Calculated properties

Within rev-vdW-DF2, the reaction Co(CH3CH(CH2)NC(CH3)NCH(CH3)CH3)(iPr-amd)* → Co(iPr-amd)* + CH3CH(CH2)NC(CH3)NCH(CH3)CH3* on Co(0001) (iPr-amd: N,N'-diisopropylacetamidinate) (remark: the barrier may be far too high, as the path may not begin at the reactant's lowest pose) is found to have a length of the breaking Co-N bond in the transition state of 2.56 Å, a ν_imag of the transition state (magnitude, slab frozen) of 87 cm⁻¹, a q_ads(TS), net Bader charge of -0.75 e and a change in forward activation energy on including zero-point energy of -0.04 eV.